First-principles data

formula & symmetry & case & theory & result \\
\hline
InAl7N8 & Cm & Be on In's site, an ordered alloy & DD-RSH-CAM & d$_{NN}$(Be–N) at q = +3 1.59 angstrom; off-centre displacement of the Be atom at charge +3 0.64 angstrom; d$_{NN}$(Be–N) at q = 0 1.71 angstrom; off-centre displacement of the Be atom at charge 0 0.43 angstrom; d$_{NN}$(Be–N) at q = -1 1.81 angstrom; off-centre displacement of the Be atom at charge -1 0.03 angstrom \\
ScAl$_7$N$_8$ & Cm, No. 8 & beryllium substituting for scandium (Be$_{Sc}$), alloy with ordered site occupancies & r2SCAN & d$_{NN}$(Be–N) at q = 0 1.72 angstrom; off-centre displacement of the Be atom at charge 0 0.32 angstrom \\
GaAl$_7$N$_8$ & Cm, No. 8 & beryllium substituting for gallium (Be$_{Ga}$), alloy with ordered site occupancies & HSE06 & d$_{NN}$(Be–N) at q = 0 1.72 angstrom; off-centre displacement of the Be atom at charge 0 0.40 angstrom; d$_{NN}$(Be–N) at q = -1 1.83 angstrom; off-centre displacement of the Be atom at charge -1 0.02 angstrom \\